When a single Ir adatom at an Zn-substituted B-type step of Ir(111), with every second edge atom replaced by Zn is calculated with GGA-PBEsol (remark: the same calculation in r2SCAN+rVV10 missed its lab check on barriers; the adatom is metastable, as it's lower once it enters or rearranges the surface; the added element's arrangement is assumed), the activation energy for adatom hopping on the upper terrace is 0.418 eV, the Ed for hopping along the lower side of the step edge is 0.707 eV, the E_hop for descent over the step (from the upper edge) is 1.190 eV, the step-edge (Ehrlich–Schwoebel) barrier for interlayer hopping, descent saddle minus terrace saddle is 0.474 eV, the step-descent barrier by exchange, from the upper step edge is 0.286 eV and the Ehrlich–Schwoebel barrier for exchange (step-descent saddle energy minus terrace saddle energy) is -0.430 eV.
We ran RPBE on a single Ru adatom at a B step (with a triangular microfacet) of Ru(0001), with Ag in every third edge site (remark: the same calculation in r2SCAN+rVV10 missed its lab check on barriers; the adatom is metastable, as it's lower once it enters or rearranges the surface; functionals disagree on its spin; the added element's arrangement is assumed) and found that its activation energy for adatom hopping on the upper terrace is 0.783 eV, its Ed for hopping along the lower side of the step edge is 0.892 eV, its E_hop for descent over the step (from the upper edge) is 0.861 eV, its step-edge (Ehrlich–Schwoebel) barrier for interlayer hopping, descent saddle minus terrace saddle is 0.262 eV, its step-descent barrier by exchange, from the upper step edge is 0.606 eV and its Ehrlich–Schwoebel barrier for exchange (step-descent saddle energy minus terrace saddle energy) is 0.008 eV.
When a single Rh adatom at an A-type step on Rh(111) with 50% Ag in the edge row, at every other site is calculated with RPBE (remark: the same calculation in r2SCAN+rVV10 missed its lab check on barriers; the adatom is metastable, as it's lower once it enters or rearranges the surface; the added element's arrangement is assumed), the activation energy for adatom hopping on the upper terrace is 0.178 eV, the Ed for hopping along the lower side of the step edge is 0.682 eV, the E_hop for descent over the step (from the upper edge) is 1.119 eV, the step-edge (Ehrlich–Schwoebel) barrier for interlayer hopping, descent saddle minus terrace saddle is 0.897 eV, the step-descent barrier by exchange, from the upper step edge is 0.357 eV and the Ehrlich–Schwoebel barrier for exchange (step-descent saddle energy minus terrace saddle energy) is 0.136 eV.
When a single Cu adatom at a close-packed step, with Ta in every second site of its edge, of Cu(100) is calculated with r²SCAN+rVV10 (remark: this method missed its lab check on barriers; the slab's magnetism may be an artefact; the added element's arrangement is assumed), the activation energy for adatom hopping on the upper terrace is 0.675 eV, the Ed for hopping along the lower side of the step edge is 0.296 eV, the E_hop for descent over the step (from the upper edge) is 0.656 eV, the step-edge (Ehrlich–Schwoebel) barrier for interlayer hopping, descent saddle minus terrace saddle is -0.236 eV, the step-descent barrier by exchange, from the upper step edge is 0.144 eV and the Ehrlich–Schwoebel barrier for exchange (step-descent saddle energy minus terrace saddle energy) is -0.748 eV.
We ran RPBE on a single Mg adatom at a close-packed step of Mo(110) (remark: the same calculation in r2SCAN+rVV10 missed its lab check on barriers) and found that its activation energy for adatom hopping on the upper terrace is 0.178 eV, its Ed for hopping along the lower side of the step edge is 0.231 eV, its E_hop for descent over the step (from the upper edge) is 0.525 eV and its step-edge (Ehrlich–Schwoebel) barrier for interlayer hopping, descent saddle minus terrace saddle is 0.444 eV.